Calculated properties

* GeH4 in #63: RPA@r2SCAN energy relative to the P212121 structure 303.3 meV/atom
* TeS2 in P-3m1: r²SCAN (remark: doubtful: it includes the strain energy of another functional's geometry) energy relative to the P212121 structure -40.76 meV/atom